{"compound": "substrate-free HfO2 film 10 cation layers thick, cut parallel to the (-101) plane of the monoclinic P21/c crystal", "system": "clean surface", "method": "r²SCAN+rVV10", "remark": "not checked against measurements", "mean bond length of O bound to 2 cations (at the surface) [Å]": 2.01, "mean Bader charge of O bound to 2 cations (at the surface) [e]": -1.27, "mean bond length of O bound to 3 cations (at the surface) [Å]": 2.11, "mean Bader charge of O bound to 3 cations (at the surface) [e]": -1.30}
{"compound": "a Ge dangling bond (backed by two Ge and one O) near the interface of HfO2 on Ge(001)", "system": "0.4 Å into the Ge from interface 2, the lower (001) face of Ge against HfO2, total charge 0, reaction: Ge• + H2 → Ge-H + H", "method": "HSE06 hybrid DFT", "remark": "one path at one site in one model; the released atom ends up bonded, not free; the start is hardly a minimum; not checked against measurements", "forward barrier [eV]": 0.02}
{"compound": "gas-phase dissociative electron attachment e⁻ + c-C4H2F6 → C4HF6 (SMILES FC1(F)[CH]C(F)(F)C1(F)F) + H⁻", "system": "parent molecule: 1,1,2,2,3,3-hexafluorocyclobutane", "method": "r²SCAN-D4//ωB97X-D3(BJ)", "remark": "not checked against measurements", "thermochemical threshold energy at 0 K [eV]": 3.50}
{"compound": "wurtzite-type Al0.75Sc0.25N doped with silicon on 2.08% of the cation sites and carbon on 2.08% of the anion sites", "system": "relaxed lattice parameters and positions (zero stress), one Al35Sc12SiCN47 SQS, no configurational averaging", "method": "HSE06 hybrid DFT", "remark": "the same calculation in r2SCAN+rVV10 missed its lab check", "electromechanical coupling kt² [%]": 17.3}
{"compound": "HfO2:(Al,V) in the polar Pca2₁ phase, on 3.12% and 3.12% of cation sites respectively", "system": "relaxed lattice parameters and positions (zero stress), one Hf30AlVO64 SQS, no configurational averaging", "method": "DFT-LDA", "remark": "not checked against measurements", "lattice constant a [Å]": 5.188, "lattice constant b [Å]": 4.957, "lattice constant c [Å]": 4.985}
{"compound": "solid Cd(C11H22N2PSSe)2 (C11H22N2PSSe has SMILES CC(C)P(=S)(N=C([Se-])N1CCCC1)C(C)C)", "system": "molecular crystal, sp. gr. P-1, Z_prim = 2, one ordered configuration of the disordered crystal", "method": "rev-vdW-DF2", "density [g/cm³]": 1.687}
{"compound": "gaseous BiH2(NMe2)", "method": "PBE0-D3(BJ)", "dipole moment [D]": 0.90, "HOMO energy [eV]": -6.15, "theoretical HOMO-LUMO gap [eV]": 5.36, "zero-point energy [kJ/mol]": 246.4, "standard entropy at 298 K [J/(mol K)]": 354, "harmonic wavenumber of the strongest infrared band [cm-1]": 1745}
{"compound": "the gas-phase protolysis Ru(CH3)Cp(CO)2 + HCl → RuCpCl(CO)2 + CH4", "method": "transition-state theory with Eckart tunneling on ωB97M-V//ωB97X-D3(BJ)", "remark": "this method missed its lab check on rates; one step's saddle wasn't found in DFT", "log10 of the rate constant in cm³ molecule⁻¹ s⁻¹ (100 °C, high-pressure limit)": -24.6, "log10 of the rate constant in cm³ molecule⁻¹ s⁻¹ (200 °C, high-pressure limit)": -22.2, "log10 of the rate constant in cm³ molecule⁻¹ s⁻¹ (300 °C, high-pressure limit)": -20.6, "log10 of the rate constant in cm³ molecule⁻¹ s⁻¹ (400 °C, high-pressure limit)": -19.4}